[r2SCAN+U] orthorhombic BaEu2NiO5 in Immm: plasma frequency = 0.71 eV, rms Fermi velocity = 0.94 ×10⁵ m/s, resistivity times mean free path = 115 ×10⁻¹⁶ Ω m², lowest plasma frequency = 0.53 eV, highest plasma frequency = 0.90 eV, resistivity times mean free path along best axis = 99.9 ×10⁻¹⁶ Ω m²
[r2SCAN] rhombohedral Ti2GeC in R-3m: mean Bader charge (Ti) = 1.54 e, mean Bader charge (Ge) = -1.03 e, mean Bader charge (C) = -2.05 e
[r2SCAN+rVV10] Hf2TaTe6 in C2/m: electrons per atom (filled shells, Hf 5d) = 2.9, electrons per atom (filled shells, Ta 5d) = 3.9, band centre from the Fermi level (filled shells, Ta 5d) = -2.99 eV, electrons per atom (filled shells, Te 5s) = 1.8, band centre from the Fermi level (filled shells, Te 5s) = -11.45 eV, electrons per atom (filled shells, Te 5p) = 4.3
[r2SCAN+rVV10 shifted to the HSE06 gap] monoclinic Tl2NpPu2S6 in C2/m: calculated onset above band gap = 0.04 eV, onset of direct absorption at 10 per μm = 2.05 eV, direct absorption at 589 nm = 19 per μm, efficiency of an ideal solar cell 0.5 μm thick by direct absorption = 25.3 %